DFT results

| compound | space group | case | experiment | method | remark | calculated energy gap [eV] |
|---|---|---|---|---|---|---|
| YCuZn | Cmcm, orthorhombic | - | - | HSE06 hybrid DFT | - | 0.00 |
| Zr2Te | P6_3/mmc, hexagonal | lattice parameters set to Zr2Se values | - | r2SCAN meta-GGA | - | 0.00 |
| YCoAl5 | P4/mmm, tetragonal | uniaxially strained by +1% along [100] | - | OFR2 | - | 0.00 |
| SrMgPt2Sn | I-4m2, tetragonal | - | - | r2SCAN meta-GGA | - | 0.00 |
| Cd2Zn3Se4Te | R3m, rhombohedral | lattice parameters set to Mg2Zn3Se4Te values | - | TASK | - | 1.23 |
| Zr4Nb4SiGe3 | I4mm, tetragonal | - | - | r2SCAN meta-GGA | - | 0.00 |
| Cd6STe5 | P-3m1, trigonal | - | - | r2SCAN+rVV10+SOC | - | 0.00 |
| 3C-silicon carbide | F-43m, cubic | shear strain of +2.25% between the [110] and [001] directions | unstrained SiC (3C, F-43m): band gap = 2.3 eV (indirect) | LAK | - | 2.07 |
| K2Tl2Se3S | Fmm2, orthorhombic | - | - | HSE06 hybrid DFT | - | 1.99 |
| K2PbSeSO8 | R3m, rhombohedral | - | - | r2SCAN meta-GGA | doubtful: two programs disagree under PBEsol | 4.55 |
| TaNbSi4 | Cm | - | - | LDA (VWN) | - | 0.00 |
| BaPtCu | P-6m2, hexagonal | - | - | HSEsol+SOC | - | 0.00 |
| ZrTa2Rh9 | P-3m1 | -1% uniaxial strain along [11-20] | - | r2SCAN+SOC | - | 0.00 |
| HfTi3N2 | Amm2 | - | - | HSE06 hybrid DFT | - | 0.00 |
| hexagonal tricobalt nitride | - | - | - | HSE06 hybrid DFT | - | 0.00 |
| Li2ZnSnS2Se2 | C2, monoclinic | - | - | ωB97X | - | 6.96 |